First-principles data

YSc$_3$O (P2$_1$/c)
functional: DFT-r2SCAN
C$_{44}$: 38.9 GPa
C$_{55}$: 52.4 GPa
C$_{66}$: 43.2 GPa
C$_{15}$: -5.5 GPa
C$_{25}$: -12.8 GPa
C$_{35}$: 9.5 GPa

BaB$_4$O$_6$F$_2$ (P2$_1$/c)
functional: DFT-r2SCAN
C$_{46}$: 1.9 GPa

BaCuAl$_6$ (P4/mmm)
functional: DFT-r2SCAN
C$_{11}$: 119 GPa
C$_{12}$: 23.0 GPa
C$_{13}$: 45.7 GPa
C$_{33}$: 142 GPa
C$_{44}$: 50.7 GPa
C$_{66}$: 42.0 GPa

Mg$_4$Pd$_3$In (P4/mmm)
functional: DFT-r2SCAN
C$_{11}$: 139 GPa
C$_{12}$: 44.3 GPa
C$_{13}$: 78.8 GPa
C$_{33}$: 87.8 GPa
C$_{44}$: 61.1 GPa
C$_{66}$: 25.0 GPa

FePd$_2$Se$_2$ (Ibam)
functional: DFT-r2SCAN
C$_{44}$: 36.3 GPa
C$_{55}$: 26.8 GPa
C$_{66}$: 35.4 GPa

Na$_2$MgSi$_5$O$_{12}$ clinopyroxene
functional: DFT-r2SCAN
C$_{11}$: 271 GPa
C$_{12}$: 66.9 GPa
C$_{13}$: 64.4 GPa
C$_{22}$: 222 GPa
C$_{23}$: 85.4 GPa
C$_{33}$: 260 GPa

Hg$_2$CdS$_3$ (Cc)
functional: r2SCAN+rVV10
C$_{46}$: -6.8 GPa

Hf$_3$Te$_4$ (P6$_3$/m)
functional: r2SCAN+rVV10
C$_{11}$: 87.1 GPa
C$_{12}$: 37.4 GPa
C$_{13}$: 39.6 GPa
C$_{33}$: 95.7 GPa
C$_{44}$: 49.6 GPa

TiSn$_9$O$_{20}$ (C2/m)
functional: DFT-r2SCAN
C$_{44}$: 54.5 GPa
C$_{55}$: 127 GPa
C$_{66}$: 90.3 GPa
C$_{15}$: 22.2 GPa
C$_{25}$: 59.0 GPa
C$_{35}$: -15.0 GPa

TlIrO$_3$ (R$\bar{3}$)
functional: r2SCAN+rVV10
C$_{11}$: 175 GPa
C$_{12}$: 108 GPa
C$_{13}$: 32.2 GPa
C$_{33}$: 38.1 GPa
C$_{44}$: 18.7 GPa
C$_{14}$: 5.6 GPa

Cr$_2$TiS$_4$ (C2/m)
functional: DFT-r2SCAN
C$_{46}$: 5.0 GPa

NbS$_2$F$_2$ (P$\bar{1}$)
functional: r2SCAN+rVV10
C$_{24}$: 0.6 GPa
C$_{25}$: -2.7 GPa
C$_{26}$: 1.3 GPa
C$_{34}$: -0.8 GPa
C$_{35}$: 1.3 GPa
C$_{36}$: 2.0 GPa

TaSi (Immm)
functional: DFT-r2SCAN
C$_{11}$: 240 GPa
C$_{12}$: 108 GPa
C$_{13}$: 122 GPa
C$_{22}$: 342 GPa
C$_{23}$: 140 GPa
C$_{33}$: 464 GPa

SrCa$_8$Sb$_6$ (R$\bar{3}$)
functional: r2SCAN+rVV10
C$_{15}$: 3.4 GPa

Y2Ir3Ge (P63/mmc)
functional: DFT-r2SCAN
C$_{11}$: 325 GPa
C$_{12}$: 105 GPa
C$_{13}$: 118 GPa
C$_{33}$: 293 GPa
C$_{44}$: 55.0 GPa

C$_{32}$H$_{20}$N$_4$ (P$\bar{1}$)
functional: r2SCAN+rVV10
C$_{44}$: 6.2 GPa
C$_{55}$: 11.2 GPa
C$_{66}$: 5.1 GPa
C$_{14}$: 2.8 GPa
C$_{15}$: -8.5 GPa
C$_{16}$: 1.7 GPa

Li$_8$Ta$_2$O$_9$ (P$\bar{1}$)
functional: DFT-r2SCAN
C$_{11}$: 220 GPa
C$_{12}$: 59.1 GPa
C$_{13}$: 38.9 GPa
C$_{22}$: 224 GPa
C$_{23}$: 67.8 GPa
C$_{33}$: 204 GPa

La$_4$Al$_6$O$_{15}$ (C2/c)
functional: DFT-r2SCAN
C$_{44}$: 42.7 GPa
C$_{55}$: 28.9 GPa
C$_{66}$: 41.6 GPa
C$_{15}$: -8.5 GPa
C$_{25}$: -9.3 GPa
C$_{35}$: -17.7 GPa

Cu$_2$GaTe$_2$Se (Cc)
functional: r2SCAN+rVV10
C$_{11}$: 103 GPa
C$_{12}$: 49.5 GPa
C$_{13}$: 44.6 GPa
C$_{22}$: 104 GPa
C$_{23}$: 42.1 GPa
C$_{33}$: 102 GPa

LaMgRhIn3 (Pmma)
functional: DFT-r2SCAN
C$_{44}$: 49.7 GPa
C$_{55}$: 46.1 GPa
C$_{66}$: 62.1 GPa

C$_4$H$_{18}$N$_2$O$_9$P$_2$Zn (P$\bar{1}$)
functional: r2SCAN+rVV10
C$_{24}$: 1.7 GPa
C$_{25}$: -0.3 GPa
C$_{26}$: -9.0 GPa
C$_{34}$: 2.4 GPa
C$_{35}$: -0.6 GPa
C$_{36}$: 1.2 GPa

HgCd2SeS2 (Cmc21)
functional: r2SCAN+rVV10
C$_{44}$: 12.4 GPa
C$_{55}$: 12.0 GPa
C$_{66}$: 13.5 GPa

CsRb$_2$PaO$_4$ (C2/m)
functional: DFT-r2SCAN
C$_{46}$: -0.4 GPa

Ti$_4$GaAlC$_2$ (P$\bar{6}$m2)
functional: DFT-r2SCAN
C$_{11}$: 326 GPa
C$_{12}$: 68.8 GPa
C$_{13}$: 64.6 GPa
C$_{33}$: 291 GPa
C$_{44}$: 116 GPa

NiP (Cmc21)
functional: DFT-r2SCAN
C$_{44}$: 101 GPa
C$_{55}$: 65.8 GPa
C$_{66}$: 88.4 GPa

C$_8$H$_2$I$_3$NO$_4$Pb (P3$_1$)
functional: r2SCAN+rVV10
C$_{15}$: -1.5 GPa

Sc$_5$Cu$_4$Ga (P4/mmm)
functional: DFT-r2SCAN
C$_{11}$: 135 GPa
C$_{12}$: 71.5 GPa
C$_{13}$: 75.1 GPa
C$_{33}$: 133 GPa
C$_{44}$: 58.3 GPa
C$_{66}$: 56.9 GPa

CaGa2As2O7 (R32)
functional: DFT-r2SCAN
C$_{11}$: 141 GPa
C$_{12}$: 76.6 GPa
C$_{13}$: 30.9 GPa
C$_{33}$: 101 GPa
C$_{44}$: 13.9 GPa
C$_{14}$: 5.9 GPa

In$_3$Te (Imma)
functional: r2SCAN+rVV10
C$_{11}$: 58.3 GPa
C$_{12}$: 31.2 GPa
C$_{13}$: 18.6 GPa
C$_{22}$: 51.8 GPa
C$_{23}$: 26.4 GPa
C$_{33}$: 67.9 GPa

Ir$_2$O$_2$F$_3$ (C2/c)
functional: DFT-r2SCAN
C$_{44}$: 106 GPa
C$_{55}$: 37.4 GPa
C$_{66}$: 54.3 GPa
C$_{15}$: 29.0 GPa
C$_{25}$: -11.8 GPa
C$_{35}$: -9.1 GPa

Sr$_2$Pt$_6$AlP (R$\bar{3}$m)
functional: DFT-r2SCAN
C$_{11}$: 177 GPa
C$_{12}$: 89.9 GPa
C$_{13}$: 110 GPa
C$_{33}$: 139 GPa
C$_{44}$: 24.7 GPa
C$_{14}$: -10.1 GPa

CuSc2B4O10 (P21/c)
functional: DFT-r2SCAN
C$_{11}$: 354 GPa
C$_{12}$: 107 GPa
C$_{13}$: 97.2 GPa
C$_{22}$: 353 GPa
C$_{23}$: 129 GPa
C$_{33}$: 465 GPa